Computed values

When a selenium dopant on an oxygen site (Se_O) in baddeleyite (ZrO2) (charge +3, spin 1/2, on the O site with 3 Zr at a mean 2.09 Å, about C1 symmetry, nucleus: O with 4 Zr at 2.12 to 2.31 Å, 2.94 Å from the atom with the most spin) is calculated with r²SCAN on HSE06 geometries (remark: this charge is never the stable one), the nuclear quadrupole coupling constant of ¹⁷O is -0.73 MHz and the Voronoi atomic spin population ρ is 0.028 electrons. When a free-standing 1.13 nm thick (110) film of CoSi2 (Fm-3m) (6 atomic layers, with 5 Cl atoms/nm² adsorbed in an ordered layer on the top face, 300 K, current along [001]) is calculated with PBEsol on rescaled r²SCAN geometries (remark: not checked against measurements), the ballistic conductance per unit width for a Fermi level shift of -0.2 eV is 5.37 G₀/nm, the ballistic conductance per unit width for a Fermi level shift of -0.1 eV is 5.43 G₀/nm, the ballistic conductance per unit width for a Fermi level shift of +0.1 eV is 4.85 G₀/nm and the ballistic conductance per unit width for a Fermi level shift of +0.2 eV is 5.44 G₀/nm. When an aluminum dopant on a silicon site next to a phosphorus dopant on a silicon site (Al_Si–P_Si) in orthorhombic Si2N2O (Cmc21) (charge 0, atom: P with 1 O at 1.52 Å and 3 N at 1.65 Å, part of the defect) is calculated with HSE06 ΔSCF on r²SCAN geometries (remark: such values missed their lab check, which had only other elements), the P 2p core-level binding energy shift relative to substitutional P on the Si site in charge state +1 is -0.92 eV. We ran r²SCAN+rVV10 on one Ga atom on free-standing monolayer 1H-MoS2 with three empty S columns about one ring (where it lands) and found that its net atomic charge of Ga from Bader analysis is 0.14 e, its Hirshfeld magnetic moment of Ga is 0.47 Bohr magnetons, its total spin moment M_tot is 1 Bohr magnetons and its shortest Ga–Mo distance d_min is 2.62 Å.